With TASK, we obtain for an O vacancy with added F near the interface of SiO2 on the polar faces of 4H-SiC (0.7 Å into the amorphous SiO2 from interface 2, the C face, (000-1), of 4H-SiC against SiO2) (remark: one site in one model; its depth differs with its charge; the same calculation in HSE06 missed its lab check) a transition level above valence band of 4H-SiC (0/-1) of 1.38 eV.